Formula & Symmetry & Case & Theory & Remark & Result \\
\hline
the reaction 13/6 TaSi2(s) + Ta(CH3O)5(g) → 5/2 SiO2(s) + 11/6 SiC(s) + 19/6 TaC(s) + 15/2 H2(g) & - & - & optB88-vdW//rev-vdW-DF2 & this method missed its lab check, putting depositions too far uphill & electronic energy of reaction -9.83 eV; Gibbs free energy of reaction at 200 °C and 1 bar partial pressure of each gas -14.10 eV; Gibbs free energy of reaction at 300 °C and 1 bar partial pressure of each gas -14.65 eV; Gibbs free energy of reaction at 400 °C and 1 bar partial pressure of each gas -15.23 eV \\
monoclinic zirconium oxide & P2$_1$/c, no. 14 & Pt$_{Zr}$, charge 0, atom: O with 1 Pt at 1.98 Å and 2 Zr at 2.08 to 2.12 Å, 2.0 Å from the defect & r2SCAN & - & ground-state Bader charge of O -1.10 e; Bader charge difference Δq of O (defective minus pristine crystal) 0.20 e \\
bare TiN(100) versus amorphous SiO$_2$ with 4.1 OH per nm² & - & initial uptake of W(CO)6 after the inhibitor butanethiol (100 Pa; a layer with a one-molecule gap in each cell wherever it stays), precursor pressure of 10 Pa & transition-state theory on r2SCAN+rVV10 (no better than guessing on published processes) & this method missed its lab check on sticking probabilities; first steps on ideal surfaces, not a film's selectivity; one patch of a glass that a learned potential made; the limits are for a further step that takes 1 s or no time; the slab has a lower form; this approach missed its lab check on selectivity; uptake on TiN(100) may be too high & lower limit of log10 of the uptake rate on TiN(100) over that on SiO$_2$ at 350 °C -16.6; upper estimate of the log10 relative uptake rate, TiN (100) versus SiO$_2$, at 350 °C -15.4 \\
the aqueous cleavage of the Ta-N bond of TaO(OH)2-NHTaO(OH)2 (a cluster model of the oxidised surface of a nitride of Ta) by OH⁻ & - & 3 further explicit waters, etchant at 1 mol/L, hydrolysis & r2SCAN-D4/SMD//B3LYP-D4 & this method missed its lab check; includes the metal's uptake of water; the metal may hold too few waters; forms with a further bridge, which can be much lower, were left out & relative Gibbs energy of the pre-reactive complex (25 °C, separated reactants as zero) -149.4 kJ mol⁻¹; transition-state Gibbs energy with respect to the separated reactants (Ta–N scission, 25 °C) -121.1 kJ mol⁻¹; ΔG of the product complex vs. separated reactants (25 °C) -159.0 kJ mol⁻¹ \\
gaseous TaCl(NH2) & - & name: amidochlorotantalum & ωB97M-V without VV10//ωB97X-D3(BJ) & a ground state's spin is unsure; spin-contaminated & dipole moment 2.97 D \\
MgO & Fm-3m & Zn on Mg's site, charge 0, atom: Mg with 6 O at 2.10 Å, 3.0 Å from the defect & r2SCAN ΔSCF & such values missed their lab check, which had only other elements; the frozen core may make Mg's shifts 10 to 20% too large & Mg 2p binding energy shift with respect to the pristine bulk 0.02 eV; Mg 2p BE shift due to initial-state effects, relative to the perfect lattice 0.02 eV; screening contribution to the Mg 2p binding-energy shift with respect to the pristine crystal 0.00 eV \\
gaseous Mo(OMe) & - & name: methoxomolybdenum & ωB97M-V without VV10//ωB97X-D3(BJ) & not checked against measurements & mean electronic polarisability at zero frequency 12.4 Å3 \\
scandium trialuminide & Pm-3m, no. 221 & germanium on a scandium site at a coherent twin boundary (CTB) on (111), reflection twin & r2SCAN (VASP) & - & Bader charge on Ge at the site closest to the fault plane -0.9 e; minimum Ge–Al separation for the site nearest the fault plane 2.832 angstrom; off-center displacement of Ge at the site closest to the fault plane 0.00 angstrom; Bader charge on Ge in the bulk-like region far from the fault -1.0 e; minimum Ge–Al distance far from the fault plane 2.725 angstrom; off-center displacement of Ge far from the fault 0.21 angstrom \\
Ru (0001), bare & - & reaction HfCl4 → HfCl3* + Cl* at a full inhibitor layer of diethyl sulfide (bound by Et2S → C2H5S* + C2H5*; 2.5 per nm²), A = 1.57 nm², P = 10 Pa & transition-state theory on optB88-vdW//r2SCAN+rVV10 & not checked against measurements; the inhibitors move aside, over an unknown barrier; the product can fall back, so it assumes a further step that takes 1 s; with estimated vibrations & lg(r$_{net}$ / s⁻¹) per site, competing pathways excluded, T = 150 °C -7.9; lg(r$_{net}$ / s⁻¹) per site, competing pathways excluded, T = 250 °C -6.3; lg(r$_{net}$ / s⁻¹) per site, competing pathways excluded, T = 350 °C -6.5 \\
Σ7 (21-30)[0001] symmetric tilt grain boundary in hcp Zr & - & - & r2SCAN & r2SCAN puts another bulk phase lower; a lower structure may exist; may depend on the cell's size & radius of the largest empty sphere, measured to the nearest atom center 2.27 angstrom \\
gaseous SnCl4(py)⁻ & - & doublet, anion of: tetrachloro(pyridine)tin & ωB97X-D3(BJ) & - & largest ∠Cl–Sn–N 178 ° \\
α-cristobalite SiO2(101) with 2.4 OSiMe3 and 2.4 OH per nm² & - & F atom (bonded to C of the surface) of reacted ClF3 (split into CH3Cl (with CH3 from the slab, with no bond to the surface), CH3F (with CH3 from the slab, with no bond to the surface) and 2 × F (on Si)), coverage 0.61 per nm² & PBEsol ΔSCF on r2SCAN+rVV10 geometries & not checked against measurements; one of several forms of this termination; other products may be lower & F 1s binding energy shift relative to the average over inequivalent F atoms bonded to Cl in gas-phase ClF$_3$ -1.53 eV \\